According to RPBE + Boltzmann transport, LiRh₃ (Imm2) (remark: the same calculation in r2SCAN missed its lab check) has an electron-phonon resistivity at 673 K along [100] of 20.6 μΩ·cm, a ρph along the b axis at 673 K of 51.7 μΩ·cm, a c-axis phonon-limited resistivity at 673 K of 32.5 μΩ·cm and an orientationally averaged phonon-limited resistivity at 673 K of 30.4 μΩ·cm.